First-principles data

According to r²SCAN+SOC, rhombohedral CdZr4P6O24 [R-3] has a valence-band spin splitting Δv of 0.00 meV, an α (VB spin splitting) of 0.00 eV Å, a spin-splitting energy ΔE (CB) of 0.00 meV and a coefficient α of the linear-in-k spin splitting in the conduction band of 0.00 eV Å.
According to r²SCAN shifted to the HSE06 gap, GaPO4 [C2221] has a direct absorption onset at α = 1 μm⁻¹ of 7.53 eV, a calculated E_onset − Eg of 0.91 eV, a direct absorption onset at α = 10 μm⁻¹ of 8.12 eV, a direct-transition absorption coefficient α(589 nm) of 0.00 per μm and a photovoltaic efficiency limit of a 0.5 μm film from direct optical transitions of 0.0 %.
At the r²SCAN+rVV10 level, RbNaZn2Sb2 [P-3m1] shows a formation energy from the elements of -0.44 eV/atom.
At the HSE06 level, ZnMnO3 [C2/m] shows a calculated min. direct gap of 3.46 eV.